Computed values

A surface Ti atom (bonded to 3 N, and to 2 F of the adsorbate; 1.0 Å above the adsorbate-free surface's top heavy atom) beside reacted F2 (split into 2 × F (on Ti)) on TiN(111) slab capped by a complete layer of NH in place of the next N plane (θ = 1.08 nm⁻²) was studied in PBEsol ΔSCF on r2SCAN+rVV10 geometries (remark: its lab check passed, but had no case like this; an idealized termination; other products may be lower), where its Ti 2p3/2 binding energy shift relative to the substrate peak equals 1.30 eV.
A surface Ti atom (bonded to 5 O, and to Cl of the adsorbate; 1.6 Å below the adsorbate-free surface's top heavy atom; one of 3 alike) beside intact adsorbed ZrCl4 on OH-terminated anatase TiO2(001) (4.7 terminal OH nm⁻²) (θ = 0.78 nm⁻²) was studied in r2SCAN ΔSCF on r2SCAN+rVV10 geometries (remark: its lab check passed, but had no case like this; the real surface's full reconstruction is left out; less sure, as electrons probably drifted into a level that the hole pulls down; less sure for a transition metal in a compound), where its Ti 2p3/2 binding energy shift relative to the substrate peak equals -0.15 eV and its final-state component of the Ti 2p3/2 CLS (referenced to the substrate line) equals -0.01 eV.